Simulation summary

| formula | case | functional | Sc–O(leaving group) Wiberg bond index | net atomic charge of the scandium centre from intrinsic atomic orbitals [e] | IAO-derived partial atomic charge on the O being displaced [e] | Wiberg bond order of the Sc–O bond being formed |
|---|---|---|---|---|---|---|
| transition state 1 in the aqueous-phase Sc–O scission of the Sc₂O₃ model cluster ScF₂(H₂O)-OSc(OH)₂(H₂O) by H₃PO₄ | 3 further explicit waters, etchant at 1 mol/L, a path on which the metal first binds the new group; at this point: Sc-O forms | ωB97M-V/SMD//B3LYP-D4 | 0.51 | 1.50 | -0.82 | 0.07 |